Simulation summary

magnesium molybdenum sulfide (MgMo₆S₈) (R3̄, No. 148); r²SCAN; density ρ 5.20 g/cm3; cohesive energy of the solid 4.83 eV/atom; Fermi-level density of states 0.606 per eV per atom
scandium iridium gallium germanide (Sc₃IrGa₃Ge₂) (Ima2, No. 46); r²SCAN; density ρ 7.03 g/cm3; energy relative to competing phases 154 meV per atom; cohesive energy of the solid 4.64 eV/atom; Fermi-level density of states 0.23 per eV per atom
Ce₂N₂Te (C2/m, No. 12); r2SCAN+rVV10; density ρ 7.09 g/cm3; energy relative to competing phases 58 meV per atom; cohesive energy of the solid 5.93 eV/atom
intermetallic ThURh₂Pt₂ (P4/nmm, No. 129); r²SCAN; density ρ 15.02 g/cm3; energy relative to competing phases 23 meV per atom; cohesive energy of the solid 6.59 eV/atom; Fermi-level density of states 0.53 per eV per atom
KGeCl3 (Pna21); r2SCAN+rVV10; density ρ 2.54 g/cm3; energy relative to competing phases 20 meV per atom; cohesive energy of the solid 3.31 eV/atom
zirconium lead carbide (Zr₂Pb₂C) (P3̄m1, No. 164); r²SCAN; density ρ 8.92 g/cm3; energy relative to competing phases 137 meV per atom; cohesive energy of the solid 5.43 eV/atom; Fermi-level density of states 0.77 per eV per atom
lead lutetium vanadium oxide (PbLu₃V₄O₁₆) (I4̄, No. 82); r²SCAN; density ρ 6.32 g/cm3; energy relative to competing phases 37 meV per atom; cohesive energy of the solid 6.23 eV/atom
palladium telluride (Pd₄Te) (Cmcm, No. 63); r²SCAN; density ρ 9.84 g/cm3; energy relative to competing phases 81 meV per atom; cohesive energy of the solid 3.89 eV/atom; Fermi-level density of states 0.92 per eV per atom; vs observed: Pd4Te (primitive cubic): density 11.4 g/cm³ (pycnometry)
Nd₄CdS₅F₄ (P4/nmm, No. 129); r²SCAN; density ρ 5.96 g/cm3; energy relative to competing phases 25 meV per atom
YGeCl5 (P21/m); r2SCAN+D4; density ρ 2.92 g/cm3; energy relative to competing phases 32 meV per atom
intermetallic Y₃Ni₈ (P4̄m2, No. 115); r²SCAN; density ρ 7.16 g/cm3; energy relative to competing phases 101 meV per atom; cohesive energy of the solid 4.76 eV/atom; Fermi-level density of states 0.99 per eV per atom
BaIrF6 (R-3); r²SCAN; density ρ 6.43 g/cm3; energy relative to competing phases -118 meV per atom; cohesive energy of the solid 4.53 eV/atom
intermetallic ThAu₂Ga₂ (I4/mmm, No. 139); PBE; density ρ 12.15 g/cm3; energy relative to competing phases 49 meV per atom; cohesive energy of the solid 4.08 eV/atom; Fermi-level density of states 0.50 per eV per atom
TiNb5Ni2Si6 (Imm2); r²SCAN; density ρ 6.36 g/cm3; cohesive energy of the solid 6.00 eV/atom; Fermi-level density of states 0.39 per eV per atom
BiTeI (P3m1, No. 156); rev-vdW-DF2; density ρ 6.70 g/cm3; energy relative to competing phases -32 meV per atom; vs observed: density 6.91 g/cm³ (experimental density)
rhodium boride (Rh₄B) (Pm3̄m, No. 221); PBE; density ρ 10.51 g/cm3; energy relative to competing phases 295 meV per atom; cohesive energy of the solid 5.70 eV/atom; Fermi-level density of states 1.90 per eV per atom